Simulation summary

We ran SOGGA on MnCuFeGe₃ (No. 74) (remark: doubtful: it includes the strain energy of another functional's geometry) and found that its energy of mixing from Mn2FeGe3 and Cu2FeGe3 in the Cmmm structure is 37.25 meV/atom.